DFT results

We ran r²SCAN+rVV10 on a surface Co atom (bonded to 9 Co, and to C of the adsorbate; 0.2 Å above the adsorbate-free surface's top heavy atom; one of 2 alike) beside reacted W(CO)6 (split into C5O5W (on Co) and CO (on Co)) on bare Co(0001) slab (at a coverage of 1.19/nm²) (remark: other products may be lower) and found that its length of the shortest cobalt–cobalt bond is 2.46 Å, its longest Co–Co bond is 2.57 Å and its Co–C(ads) bond length is 2.00 Å.